Calculated properties

r2SCAN+rVV10 predicts that an N atom (in C6H18N3Ti; bonded to 2 C and Ti, and to Ga of the surface) of the adsorbed product of the step Ti(NMe2)4 → Ti(NMe2)3* + NMe2* on bare GaAs(110) surface (coverage 0.74 × 10¹⁴ cm⁻²) (remark: the product may have lower forms) has a distance from N to its nearest bonded C neighbour of 1.48 Å, a largest bond length d(N–C) of 1.49 Å, a length of the N–Ti bond of 2.12 Å, a d(N–Ga_surf) of 2.16 Å and a height along the surface normal, measured from the adsorbate-free slab's topmost heavy atom of 1.6 Å.